With rev-vdW-DF2, we obtain for CH3CH2C adsorbed on the Mo (321) facet an adsorbate net charge from Bader charge analysis of -0.99 e, an adsorbate-induced work function change, one adsorbate per 1.11 nm² of -0.29 eV and a highest harmonic wavenumber of the adsorbate of 3005 cm^-1.
With PBE0-D3(BJ), we obtain for gaseous [Mg(NHMe)2]2 a dipole moment of the molecule, μ of 0.80 D, a HOMO level of -5.26 eV, a calculated HOMO–LUMO gap of 4.40 eV, a vibrational zero-point energy of 566.3 kJ mol⁻¹, an absolute entropy at 298 K (standard state) of 551 J/(mol K) and a harmonic wavenumber of the strongest infrared band of 2954 cm^-1.
Calculations on the gas-phase reaction Al(OH) → Al + OH with PBE0-D3(BJ) (remark: not checked against measurements) yield a bond dissociation enthalpy (BDE) at 298 K of 526.6 kJ mol⁻¹ and a reaction entropy change at 298 K, 1 bar of 113 J/(mol K).
With r2SCAN, we obtain for AlB2-type magnesium diboride (remark: not checked against measurements) an e-ph coupling constant of 0.677, an a-axis transport EPC constant of 0.621, a λtr,c of 0.437 and an ωln (log-averaged phonon frequency) of 61.3 meV. In the lab, MgB2 (P6/mmm) shows an electron–phonon coupling constant of 0.9 (by McMillan's formula, from measured Tc and average phonon energy, mu* = 0.1 assumed).